At the r2SCAN+SOC level, NiAs-type SnCu [P63/mmc] (+2% biaxial strain in the (0001) plane) shows a D(E) averaged from about 0.2 eV below to about 0.2 eV above E_F of 0.323 states/eV per atom, an average v_F of 11.91 10⁵ m/s and an average in-plane normal stress (+ tensile, − compressive) of 3.319 GPa. At the r2SCAN+rVV10 level, Al4CuIrTa4 [Amm2, #38] shows a D(E) averaged from about 0.2 eV below to about 0.2 eV above E_F of 0.484 states/eV per atom. According to optB86b-vdW, Hf3SSe2Te3 [P3m1, #156] (under biaxial strain of -1.5% in the (0001) plane) has a D(E) averaged from about 0.2 eV below to about 0.2 eV above E_F of 0.240 states/eV per atom. At the hybrid DFT (HSE06) level, MgAg2Al2 [C2/m] shows a D(E) averaged from about 0.2 eV below to about 0.2 eV above E_F of 0.205 states/eV per atom. At the DFT (LDA) level, Nb2Ta [C2/m, #12] (uniaxial [100] strain of +1.5%, laterally clamped) shows a D(E) averaged from about 0.2 eV below to about 0.2 eV above E_F of 1.409 states/eV per atom, an average v_F of 4.757 10⁵ m/s, a strain energy of 2.572 meV atom⁻¹ and a σ_uniaxial (tensile > 0) of 3.811 GPa. At the GFN1-xTB (tight binding) level, 2H-NbS2 [P63/mmc] (+4.5% shear strain between [1-100] and [0001]) shows a D(E) averaged from about 0.2 eV below to about 0.2 eV above E_F of 1.076 states/eV per atom, a strain energy of -13.56 meV atom⁻¹ and a shear stress component of -0.704 GPa. According to HISS, Pt3V [Pm-3m, #221] (under uniaxial strain of +1.5% in the [001] direction) has a D(E) averaged from about 0.2 eV below to about 0.2 eV above E_F of 0.346 states/eV per atom, a spin polarization near E_F of 49.68 %, a maximum atom-resolved spin moment of 1.996 μ_B, a strain energy of 3.051 meV atom⁻¹ and a σ_uniaxial (tensile > 0) of 4.289 GPa. In experiments on unstrained Pt3V (phase not stated), the ordered moment is 1 μB (for V, 1.7 K, atomically ordered). At the HSEsol level, PtNiCuAl3 [P4mm] shows a D(E) averaged from about 0.2 eV below to about 0.2 eV above E_F of 0.241 states/eV per atom.